Q: What does ωB97M-V/SMD//B3LYP-D4 give for NH4⁺-assisted cleavage by F⁻ of the Si–N bond in a Si(CH3)2(NH2)-NHSiH3 cluster representing SiCN in water (associative mechanism, 3 additional explicit waters, preformed etchant complex at 1 mol/L) (remark: this method missed its lab check; in ωB97M-V/SMD it lies below a neighboring minimum, so is no barrier from that side)?
A: The relative free energy of TS2 at 25 °C (Si-N cleavage, separated reactants taken as zero) is 32.6 kJ mol⁻¹.

Task: estimate the r2SCAN+rVV10 result for polar orthorhombic (Pca21) ZrO2 with Tb on 12.5% of the cation sites and compensating vacancies on 3.12% of the O sites (stress-free, one quasi-random Zr28Tb4O62 cell) (remark: a more distorted form of the stress-free polar phase is lower).
Answer: direction-averaged clamped-strain static permittivity 26.4, static dielectric constant for E ∥ a (long axis), clamped cell 20.7, strain-clamped static dielectric constant εbb 25.8 and static dielectric tensor component ε33 at fixed strain, with 3 along the polar axis c 32.5

Q: What does DFT (PBEsol) give for the band of the O-H stretch of OH bonded to Hf and Si (one mode per cell) at the reacting site before the step Hf-O-H* + GaMe3 → Hf-O-GaMe2* + CH4 (earlier: HfCl4 binds at O-H and loses Cl as HCl, then H2O replaces the grafted group's Cl with OH, releasing HCl (three times)) on OH-terminated α-cristobalite SiO2(101) with 4.9 single Si-OH groups per nm² (cell covering 1.6 square nanometres) (remark: not checked against measurements; rough, from few k-points)?
A: The infrared intensity per cell, sum of the two in-plane polarizations is 170 km/mol.

Task: estimate the HISS result for As on Ga's site near the interface of Al2O3 on cation-terminated In0.5Ga0.5As(001) (9.3 Å into the In0.5Ga0.5As from interface 2, the lower cation-terminated (001) face of In0.5Ga0.5As against Al2O3, at a site bonded to 4 As) (remark: one site in one model; shallow levels aren't counted).
Answer: most stable defect charge state with the Fermi energy at the valence-band maximum of In0.5Ga0.5As 2 e and stable charge state at the CBM of In0.5Ga0.5As 0.00 e